Simulation summary

Compound & Case & Theory & Remark & log₁₀ of the uptake-rate ratio of TiN(100) to Si3N4 at 250 °C & log₁₀ of the uptake-rate ratio of TiN(100) to Si3N4 at 350 °C \\
\hline
bare TiN(100) substrate compared with an amorphous Si3N4 substrate exposing 4.3 NH2 and 4.3 NH sites per nm² & initial uptake of tricarbonyl(2,3-dimethylbutadiene)ruthenium after the inhibitor trimethoxy(propyl)silane (100 Pa; a full layer wherever it stays), P_prec = 10 Pa & transition-state theory on optB88-vdW//r2SCAN+rVV10 (no better than guessing on published processes) & r2SCAN+rVV10 missed its lab check on sticking probabilities; first steps on ideal surfaces, not a film's selectivity; one patch of a glass that a learned potential made; the slab has a lower form; this approach missed its lab check on selectivity & 12.3 & 10.6 \\